Within HSE, the (110) facet of MnFe<sub>3</sub>CoNi in #99 (d<sub>slab</sub> = 6.9 Å) (remark: doubtful) is found to have a work function of 4.5 eV.
Within MS-B86bl, the (100) facet of TaW<sub>3</sub>Mo<sub>4</sub> in #71 (d<sub>slab</sub> = 7.9 Å) is found to have a work function of 4.0 eV.